Q: What does PBEsol give for Ga5AlP6 (Cm)?
A: The smallest interatomic separation is 2.354 Å.

Task: estimate the LDA result for Sr3Ca2O5 (C2/m).
Answer: smallest interatomic separation 2.378 Å

Q: What does PBEsol give for SnPbSi4Ge6 (Cm)?
A: The smallest interatomic separation is 2.388 Å.

Q: What does PBEsol give for ZrTiN2 (C2/m)?
A: The smallest interatomic separation is 2.117 Å.

Task: estimate the PBEsol result for KSbO2 (C2/c).
Answer: smallest interatomic separation 1.989 Å

Q: What does PBEsol give for CdZnSe2 (Cm)?
A: The smallest interatomic separation is 2.430 Å.

Q: What does PBE give for AuCu5 (P2/m)?
A: The smallest interatomic separation is 2.533 Å.

Q: What does LDA give for W3Mo2 (C2/m)?
A: The smallest interatomic separation is 2.709 Å.

Task: estimate the PBE result for AgAl3 (C2/m).
Answer: smallest interatomic separation 2.794 Å

Task: estimate the LDA result for ZrTiO4 (P21).
Answer: smallest interatomic separation 1.874 Å

Task: estimate the PBEsol result for TiPdSi2 (P21/m).
Answer: smallest interatomic separation 2.330 Å

Q: What does PBEsol give for Li3Ga2AlO6 (C2/m)?
A: The smallest interatomic separation is 1.928 Å.